First-principles data

Cd2ZnF2Br4 [I4/mmm]
functional: r2SCAN
remark: doubtful: it includes the strain energy of another functional's geometry
ΔE_mix vs. I4/mmm Cd3F2Br4 and I4/mmm Zn3F2Br4: 21.23 meV atom⁻¹